DFT results

amorphous InGaZnO4, O atom (bonded to 2 In, 1 Ga and 1 Zn; 2.73 Å from the defect) at interstitial H (charge -1; as H on metal; nearest metals Zn at 1.7 Å, In at 1.8 Å, Zn at 2.8 Å, In at 2.8 Å and Ga at 2.9 Å) / r2SCAN (remark: such values missed their lab check; a learned potential made the glass; usually not the lowest form at this charge) / ¹⁷O QCC (C_Q) -1.76 MHz / quadrupolar asymmetry 0.78